Sc4AsSe3 in P-3m1
functional: DFT (PBEsol)
volume: 19.8 Å³ per atom

Cu2ZnGe5P8 in I-4m2
functional: r2SCAN+rVV10
bulk modulus: 91 GPa